Computed values

pristine (0001) facet of alpha-Al<sub>2</sub>O<sub>3</sub>, band of the symmetric C-H stretch of CH3 bonded to Si (2 modes per cell) at the reacting site after the step SiMe2(NMe2)2 → SiMe2(NMe2)* + NMe2*, slab model with a cell area of 1.4 nm² / rev-vdW-DF2 (remark: other bonds also changed, which the equation doesn't show; the product may have lower forms) / mean length of the bonds involved in the stretch: 1.103 Å